Calculated properties

Formula & Symmetry & Method & Surface energy [J/m²] \\
\hline
neodymium orthoantimonate (210) & P21/c & r2SCAN & 1.27 \\
Ti4VSi3 (10-10) & P-31m & r2SCAN & 2.43 \\